Computed values

Within GGA-PBEsol, the (11-20) CGe surface (P-6m2) (4.8 Å film) is found to have a γ_surf of 1.9 J/m².

Ag replacing Pt in CuPt2Y (P4/mmm) (1 in 16) was studied in GGA-PBEsol (remark: doubtful), where its energy of substitution equals 1.7 eV.

Within HSE06 hybrid DFT, the neutral Mg self-interstitial in H16Mg7Ti (Fm-3m) (24-atom cell) (remark: doubtful) is found to have a degree of spin polarisation around EF of -58.12 %.

Within HSE06 hybrid DFT, Bi replacing Ge in GeO4Zr (C2/c) (1 in 4) (remark: doubtful: it includes the strain energy of another functional's geometry) is found to have an energy of substitution of 4.3 eV.